Simulation summary

HgZnIn4Se8 [F-43m], neutral In vacancy | r²SCAN+rVV10 | change in net spin moment caused by a single vacancy: 1 μ_B
ZnO [Pbca, orthorhombic] | HSE06 | formation energy from the elements: -1.5 eV/atom; vs measured: ZnO (zincite, P63mc): formation enthalpy -348 kJ/mol, or -1.803 eV/atom (298 K)
Cs₆Sb₂Se₇ [P1̄, triclinic] | HSE06+D3 | formation energy from the elements: -1.1 eV/atom
Cu2PdGeO4 [C2/m] | r²SCAN | calculated density: 6.28 g cm⁻³ | energy above the convex hull of competing phases: 114 meV per atom | cohesive energy of the solid: 4.32 eV/atom